Computed values

crystal & space group & method & remark & formation energy [eV per atom] \\
\hline
CuNiSrZn & R3m & r2SCAN & - & -0.17 \\
BeMg2SeTe3Zn & Amm2 & HSE06 & - & -0.84 \\
HgNbRh2 & I4/mmm & LDA & - & -0.43 \\
AsClSe & P21/m & RPA@r²SCAN & doubtful: it includes the strain energy of another functional's geometry & -0.35 \\
CHfNNb & P4/mmm & LDA & - & -1.38 \\
Mn2NiSr & R3m & PBEsol & not the ground state & 0.43 \\
GeNbRh & F-43m & RPA@r²SCAN & - & -0.60 \\
AsCuSeSn & R3m & PBEsol & - & -0.16 \\
La3LuS4SeTe & P1 & r2SCAN & - & -2.28 \\
IrNbO9W & P3m1 & vdW-DF2 & doubtful: it includes the strain energy of another functional's geometry & -1.85 \\
YCuP2 & I-4m2 & PBEsol & - & -0.88 \\
Al3Ge2PdSr3 & P-62m & LDA & - & -0.59 \\
ordered Ga0.6Al0.4P0.8As0.2 & R3m & HSE06 & doubtful: it includes the strain energy of another functional's geometry & -0.58 \\
Sr2Ag2SeTeF2 & P4mm & PBEsol & - & -2.00 \\
Rh2Ti & P63/mmc & SevenNet-0 (machine-learned potential) & - & -0.73 \\
CGaZr2 & R-3m & LAK & doubtful: it includes the strain energy of another functional's geometry & -0.78 \\